rev-vdW-DF2 predicts that tantalum replacing one host atom in the outermost plane of the rhodium (111) surface has a height of Ta above the clean surface's top atoms of 0.01 Å, a displacement of Ta from the lattice site of 0.01 Å, a distance from Ta to the nearest Rh of 2.64 Å, a Bader charge of Ta of 1.34 e and a largest displacement of a host atom of 0.03 Å.